DFT results

Task: estimate the PBEsol result for KBeSb (P-6m2).
Answer: bulk modulus B0 34 GPa

Task: estimate the MACE-MPA-0 (machine-learned potential) result for tetragonal AlHfNSc2 (P4/mmm, #123).
Answer: bulk modulus B0 123 GPa

Task: estimate the PBEsol result for orthorhombic AgAuCu2Si4Sr2 (C222, #21).
Answer: bulk modulus B0 93 GPa

Task: estimate the HSE06 result for tetragonal AlCaGa2Zn (I-4m2, #119).
Answer: bulk modulus B0 63 GPa